Calculated properties

Q: What does HSE06 give for Hg on Si's site in alpha-quartz SiO2 (space group P3221) (charge +1, spin 3/2, about C1 symmetry) (remark: a lower, rearranged state exists; the ground state is unsure)?
A: The sum of Hg atomic spin populations is 0.09 electrons, the sum of O atomic spin populations is 2.93 electrons and the sum of Si atomic spin populations is -0.02 electrons.

Q: What does PBEsol on HSE06 geometries give for a Hg-for-Si substitution (HgSi) in β-N4Si3 (space group P63/m) (net charge 0, S = 1 spin state, roughly Cs-symmetric)?
A: The sum of Hg atomic spin populations is 0.13 electrons, the sum of N atomic spin populations is 1.82 electrons and the sum of Si atomic spin populations is 0.04 electrons.